{"formula": "Al2InGa3As4N2", "sg": "Cm", "xc": "DFT-PBE", "remark": "doubtful: it includes the strain energy of another functional's geometry", "mixing enthalpy with respect to P31m Al2InGa3As6 and P31m Al2InGa3N6 [meV atom⁻¹]": 121.1}